Compound  System  Functional  Remark  Decrease in IR intensity per cell (single-line equivalent, matched by peak height) [km/mol]
amorphous InGaZnO4 with 6.9 OH/nm²  loss peak (mostly the O-H stretch of weakly hydrogen-bonded OH bonded to Ga) in the infrared difference spectrum (after less before, reacting groups only, field normal to the surface, 20 cm-1 line width) of the step O-SiH2(NHtBu)* + H2O → O-SiH2(OH)* + tBuNH2 (earlier: SiH2(NHtBu)2 binds at O-H and loses NHtBu as tBuNH2), cell covering 1.2 square nanometres  r2SCAN+rVV10  not checked against measurements; one small patch, and a learned potential made the glass; the product may have lower forms  18
alpha-cristobalite SiO2 (101) surface carrying 4.9 × 10¹⁴ single silanols/cm²  loss peak (mostly the O-H stretch of weakly hydrogen-bonded OH bonded to Si) in the infrared difference spectrum (after less before, reacting groups only, field normal to the surface, 20 cm-1 line width) of the step O-HfCl3* + H → O-HfCl2* + HCl (earlier: HfCl4 binds at O-H and loses Cl as HCl), cell covering 1.6 square nanometres  r2SCAN+rVV10  not checked against measurements; the product may have lower forms  77